First-principles data

When a nickel-for-copper substitution (NiCu) in Cu2Al3 in No. 164 (1 in 12) is calculated with v2-sregTM, the near-Fermi-level density of states (DOS, window half-width ≈ 0.4 eV) is 0.254 states/eV per atom.
We ran HISS on a neutral selenium vacancy defect (VSe) (site 1 of 2) in Cd4SSe3 in No. 12 (32-atom cell) and found that its near-Fermi-level density of states (DOS, window half-width ≈ 0.4 eV) is 0.102 states/eV per atom.
When a neutral hydrogen interstitial defect (H_i) in Rh2PdZn3 in No. 123 (24-atom cell) is calculated with HSE06, the near-Fermi-level density of states (DOS, window half-width ≈ 0.4 eV) is 0.252 states/eV per atom.
When RuCo2 in No. 71 is calculated with r2SCAN, the near-Fermi-level density of states (DOS, window half-width ≈ 0.4 eV) is 1.302 states/eV per atom.